Computed values

When indium arsenide (F-43m) (under a constant hydrostatic pressure of 4 GPa, in tension along [100], other stresses relaxed, stress and strain counted from the hydrostatic state) is calculated with r2SCAN (remark: not checked against measurements; in r2SCAN an instability sets in before the peak), the ideal tensile strength (first maximum of the true stress) is 17.2 GPa and the engineering strain at the peak of the tensile stress–strain curve is 30 %.

When an O atom (bonded to 1 In, 1 Ga and 1 Zn; 3.72 Å from the defect) at interstitial H (charge -1; as a hydroxyl; nearest metals In at 2.5 Å, In at 2.5 Å, Zn at 2.9 Å, In at 2.9 Å and Zn at 3.0 Å) in amorphous In-Ga-Zn oxide (In:Ga:Zn = 2:1:3) is calculated with HSE06 on r²SCAN geometries (remark: such values missed their lab check; a learned potential made the glass; metals trap two of the electrons, and in HSE06 such forms are almost never as stable as charge +1; includes a lasting rearrangement of the glass), the electric quadrupole coupling constant C_Q of the O-17 nucleus is 4.37 MHz.

We ran r2SCAN on an interstitial Ir atom in densified a-SiO2 (mean over cells' lowest sites) (remark: not checked against measurements; the glass is a bond-switching model) and found that its ε(3+/2+) − Ev is 0.07 eV, its ε(2+/+) − Ev is 1.65 eV, its ε(+/0) − Ev is 2.30 eV and its ε(0/-) − Ev is 3.94 eV.

We ran RPBE//rev-vdW-DF2 on *Ir(CH2CHCH2) → *Ir + *CH2CHCH2 on Ir(100) (remark: this method puts whole depositions too far uphill) and found that its ΔEr (each adsorbed species calculated separately) is 0.04 eV.